Calculated properties

Crystal; Space group; System; Theory; Remark; Surface energy [J/m²]
Ca2FeN2(001); C2/m; 16.9 Å thick film; r²SCAN; not the ground state; 1.22